Calculated properties

RuCl2(CO)3(a) → RuCl(CO)3(a) + Cl(a) on the Ru(0001) surface with a preadsorbed zinc density of 15.7 atoms/nm², lateral cell area: 1.02 nm²
functional: harmonic transition-state theory on optB88-vdW//rev-vdW-DF2
remark: the same calculation in rev-vdW-DF2 missed its lab check on clean surfaces' barriers; may be too fast, as any rise to the separated fragments isn't counted
log₁₀ of the surface reaction probability per collision from the gas phase at 300 °C: 0.0

surface reaction (CH3)2NNH2* → CH3N(CH2)NH2* + H* over Mo(110) in the presence of 2.3 adsorbed acac groups per nm², 1.75 nm² cell, acac: acetylacetonate
functional: harmonic transition-state theory on RPBE//rev-vdW-DF2
remark: the layer has a lower arrangement that the search missed; any barrier to entering the layer is left out; may be too fast, as any rise to the separated fragments isn't counted
log₁₀ of the reaction probability per gas-surface collision at 300 °C, without blocking by the layer: -15.9